We ran r2SCAN meta-GGA on ZrIr2 [Fd-3m, cubic] and found that its DOS at the Fermi level (SOC included) is 0.92 per eV per atom and its cohesive energy including spin-orbit coupling is 6.88 eV/atom.
We ran r2SCAN meta-GGA on half-Heusler MnPtSn [F-43m, cubic] and found that its DOS at the Fermi level (SOC included) is 0.54 per eV per atom.
When TaCo4Cu [F-43m, cubic] is calculated with r2SCAN meta-GGA, the DOS at the Fermi level (SOC included) is 1.05 per eV per atom and the cohesive energy including spin-orbit coupling is 4.99 eV/atom.
When Tl2InPaSe4 [P2/m, monoclinic] is calculated with r2SCAN+rVV10, the DOS at the Fermi level (SOC included) is 0.42 per eV per atom.
When Y3MgAu4 [R-3m] is calculated with r2SCAN meta-GGA, the DOS at the Fermi level (SOC included) is 0.48 per eV per atom.
We ran r2SCAN+U on Ra2NiTaO6 [Fm-3m] and found that its DOS at the Fermi level (SOC included) is 0.37 per eV per atom.
When Ta3Co20B6 [Fm-3m, cubic] is calculated with r2SCAN meta-GGA, the DOS at the Fermi level (SOC included) is 0.65 per eV per atom and the cohesive energy including spin-orbit coupling is 5.48 eV/atom.
We ran r2SCAN meta-GGA on Ca4MgAu [C2/c, monoclinic] and found that its DOS at the Fermi level (SOC included) is 0.84 per eV per atom.
When Pu5Pt3 [P63/mcm] is calculated with r2SCAN meta-GGA, the DOS at the Fermi level (SOC included) is 1.45 per eV per atom.
When Na2HfSnSe4 [P2/m, monoclinic] is calculated with r2SCAN+rVV10, the DOS at the Fermi level (SOC included) is 0.04 per eV per atom.
When Ba2SrCaPt [P4/mmm, tetragonal] is calculated with r2SCAN meta-GGA, the DOS at the Fermi level (SOC included) is 0.73 per eV per atom.
We ran r2SCAN+U on Sr2FeHfO6 [C2/m] and found that its DOS at the Fermi level (SOC included) is 0.03 per eV per atom.
We ran r2SCAN meta-GGA on Hf2Ru5SiB2 [P4/mbm, tetragonal] and found that its DOS at the Fermi level (SOC included) is 0.37 per eV per atom and its cohesive energy including spin-orbit coupling is 6.76 eV/atom.
We ran r2SCAN meta-GGA on Ti6Rh5Au [Immm, orthorhombic] and found that its DOS at the Fermi level (SOC included) is 0.90 per eV per atom.
When Sr2AuZnSn2 [P-6m2, hexagonal] is calculated with r2SCAN meta-GGA, the DOS at the Fermi level (SOC included) is 0.52 per eV per atom.
We ran r2SCAN meta-GGA on V2Pd8Pt [C2/m, monoclinic] and found that its DOS at the Fermi level (SOC included) is 0.76 per eV per atom.
When Pd2HfGe [Cmcm, orthorhombic] is calculated with r2SCAN meta-GGA, the DOS at the Fermi level (SOC included) is 0.57 per eV per atom.
When La3Pd2Au [R-3c, rhombohedral] is calculated with r2SCAN meta-GGA, the DOS at the Fermi level (SOC included) is 0.91 per eV per atom.
When SrPdBi3 [Pmn2_1, orthorhombic] is calculated with r2SCAN+rVV10, the DOS at the Fermi level (SOC included) is 0.49 per eV per atom.
We ran r2SCAN meta-GGA on Pt2Cu3Ga8 [Cmmm, orthorhombic] and found that its DOS at the Fermi level (SOC included) is 0.30 per eV per atom.
We ran r2SCAN meta-GGA on MgIr4B4 [P4_2/nmc, tetragonal] and found that its DOS at the Fermi level (SOC included) is 0.31 per eV per atom and its cohesive energy including spin-orbit coupling is 6.06 eV/atom.
We ran r2SCAN meta-GGA on TiNb14Pt [Cmmm, orthorhombic] and found that its DOS at the Fermi level (SOC included) is 1.12 per eV per atom and its cohesive energy including spin-orbit coupling is 6.28 eV/atom.
When ScAu3Al7 [R-3c, rhombohedral] is calculated with r2SCAN meta-GGA, the DOS at the Fermi level (SOC included) is 0.18 per eV per atom.
We ran r2SCAN meta-GGA on Nb4AlSb2 [I4/mcm, tetragonal] and found that its DOS at the Fermi level (SOC included) is 0.30 per eV per atom.
When Ce2Ir7 [R-3m, rhombohedral] is calculated with r2SCAN meta-GGA, the DOS at the Fermi level (SOC included) is 0.98 per eV per atom.
When Ta2WBe2 [P4/mbm, tetragonal] is calculated with r2SCAN meta-GGA, the DOS at the Fermi level (SOC included) is 0.42 per eV per atom and the cohesive energy including spin-orbit coupling is 6.32 eV/atom.
When alpha-Ta3Ge is calculated with r2SCAN meta-GGA, the DOS at the Fermi level (SOC included) is 0.58 per eV per atom.
When Sc3Ir4In [R-3m, rhombohedral] is calculated with r2SCAN meta-GGA, the DOS at the Fermi level (SOC included) is 0.03 per eV per atom.
When Ba3Au4 [Immm, orthorhombic] is calculated with r2SCAN meta-GGA, the DOS at the Fermi level (SOC included) is 0.63 per eV per atom.
When Au7GaBi2 [P-4m2, tetragonal] is calculated with r2SCAN meta-GGA, the DOS at the Fermi level (SOC included) is 0.33 per eV per atom.
When Au3Ga [Imm2, orthorhombic] is calculated with r2SCAN meta-GGA, the DOS at the Fermi level (SOC included) is 0.30 per eV per atom.
We ran r2SCAN meta-GGA on platinum monogermanide (PtGe) [C2/m, monoclinic] and found that its DOS at the Fermi level (SOC included) is 0.32 per eV per atom.